Calculated properties

HISS run on α-quartz O2Si, Zr–Zr defect pair (Zr(Si)–Zr(Si)), overall spin moment 0 μB when the defect charge is 0, 1 μB when it is -1, metastable arrangement when it is 0 (remark: the same atoms are lower as another defect; the pair isn't bound at some charges; such values missed their lab check) finished: vertical photoionisation energy for electron release from charge state -1 = 3.30 eV, vertical emission energy for recombination of a valence band hole with the defect in charge state -1 = 5.68 eV
HSE06 hybrid DFT run on beta-Si3N4 (space group P63/m), Al on Si's site next to O on N's site, on the N site with 3 Si neighbours at a mean 1.73 Å, net spin 0 μB at charge 0 and 1 μB at charge -1 (remark: one charge is never the lowest (negative U); such energies were too low in their lab check) finished: vertical photoionisation energy for electron release from charge state -1 = 3.90 eV, vertical emission energy for recombination of a valence band hole with the defect in charge state -1 = 1.87 eV
r2SCAN meta-GGA run on m-HfO2, Si–Nb defect pair (Si(Hf)–Nb(Hf)), overall spin moment 2 μB when the defect charge is -1, 1 μB when it is -2, metastable arrangement when it is -2 (remark: such energies were too low in their lab check) finished: vertical photoionisation energy for electron release from charge state -2 = 0.76 eV
DD-r2SCAN run on ZrSiO4 (space group I41/amd), P on Si's site, net spin 1 μB at charge -2 and 0 μB at charge -3, in a metastable form at charge -3 (remark: one charge is never the lowest (negative U); a lower electronic state was found; such values missed their lab check) finished: vertical photoionisation energy for electron release from charge state -3 = 2.01 eV, vertical emission energy for recombination of a valence band hole with the defect in charge state -3 = 5.67 eV
HISS run on cubic Y2O3 (space group Ia-3), Co on Y's site, on the Y site with 6 O neighbours at a mean 2.28 Å, net spin 3 μB at charge +1 and 4 μB at charge 0, in a metastable form at charge +1 (remark: the same atoms are lower as another defect; the host also self-traps holes; such values missed their lab check) finished: optical ionization energy (vertical) for hole detrapping from charge +1 = 2.14 eV
r2SCAN meta-GGA run on A-La2O3, F-on-O substitution (F(O)), O site in a shell of 6 La, mean radius 2.73 Å, charge states +1 and 0 with net moments of 0 μB and 1 μB respectively (remark: such energies were too low in their lab check) finished: vertical photoionisation energy for electron release from charge state 0 = 0.87 eV
DD-r2SCAN run on m-O2Zr, La-on-Zr substitution (La(Zr)), spin-polarized, total moment 2 μB at charge state +1 and 1 μB at charge state 0 (remark: the same atoms are lower as another defect; the host also self-traps holes; such values missed their lab check) finished: optical ionization energy (vertical) for hole detrapping from charge +1 = 2.23 eV
DD-r2SCAN run on wurtzite GaN (space group P63mc), F on N's site next to interstitial H, net spin 0 μB at charge +3 and 1 μB at charge +2 (remark: one charge is never the lowest (negative U); the pair isn't bound at some charges; such values missed their lab check) finished: vertical photoionisation energy for electron release from charge state +2 = 2.21 eV, vertical emission energy for recombination of a valence band hole with the defect in charge state +2 = 1.48 eV
r2SCAN meta-GGA run on beta-Ga2O3 (space group C2/m), N on O's site next to a vacancy of O, on the O site with 4 Ga neighbours at a mean 2.01 Å and the O site with 4 Ga neighbours at a mean 2.01 Å, net spin 1 μB at charge +2 and 0 μB at charge +1, in a metastable form at charge +2 (remark: the host also self-traps holes; such energies were too low in their lab check) finished: optical ionization energy (vertical) for hole detrapping from charge +2 = 1.71 eV
DD-r2SCAN run on Ge, S–Bi defect pair (S(Ge)–Bi(Ge)), spin-polarized, total moment 1 μB at charge state 0 and 0 μB at charge state -1 (remark: it has rearranged away from the named sites; one charge is never the lowest (negative U); such values missed their lab check) finished: vertical photoionisation energy for electron release from charge state -1 = 0.36 eV, vertical emission energy for recombination of a valence band hole with the defect in charge state -1 = 0.34 eV
HSE06 hybrid DFT run on bixbyite In2O3 (space group Ia-3), vacancy–Mo defect pair (V(In)–Mo(In)), In sites: CN = 6 to O, d_avg = 2.19 Å, and CN = 6 to O, d_avg = 2.19 Å, M = 0 μB (q = +2), 1 μB (q = +1), metastable at q = +1 (remark: one charge is never the lowest (negative U); such energies were too low in their lab check) finished: vertical photoionisation energy for electron release from charge state +1 = 1.59 eV